Calculated properties

YRuCu in Imma, no. 74 was studied in r2SCAN, where its E_form equals -0.3 eV per atom.
Within r2SCAN, Sc3MgZn8 in P3m1, no. 156 is found to have an E_form of -0.3 eV per atom.
V6PtSn in Pm-3, no. 200 was studied in r2SCAN, where its E_form equals -0.3 eV per atom.
Within r2SCAN+U, Ba2CoF6 in C2/m, no. 12 is found to have an E_form of -3.5 eV per atom.
RbMgNpBr6 in P-31c was studied in r2SCAN+rVV10, where its E_form equals -1.8 eV per atom.
Sc6Ge2AsTe3 in C2/m, no. 12 was studied in r2SCAN, where its E_form equals -1.3 eV per atom.
Within r2SCAN+rVV10, K2GdCl5 in Pnma, no. 62 is found to have an E_form of -2.6 eV per atom.
ZrZn2Ge in I4/mmm was studied in r2SCAN, where its E_form equals -0.4 eV per atom.
C14H16N6O4 in P21, no. 4 was studied in r2SCAN+rVV10, where its E_form equals -0.1 eV per atom.
SrCa2CuF8 in P-1, no. 2 was studied in r2SCAN+U, where its E_form equals -3.6 eV per atom.
Within r2SCAN, LuCrPoO6 in P-31c, no. 163 is found to have an E_form of -2.1 eV per atom.
Tl3CmBr6 in P21/c was studied in r2SCAN+rVV10, where its E_form equals -1.4 eV per atom.
Y4PtSe3 in Cmmm, no. 65 was studied in r2SCAN, where its E_form equals -1.9 eV per atom.
LaZnAsN in P63mc, no. 186 was studied in r2SCAN, where its E_form equals -0.9 eV per atom.
Within r2SCAN, Ti4MnCo5 in P4/mmm, no. 123 is found to have an E_form of -0.4 eV per atom.
Within r2SCAN, Ca2LaCu4Si4 in Immm, no. 71 is found to have an E_form of -0.5 eV per atom.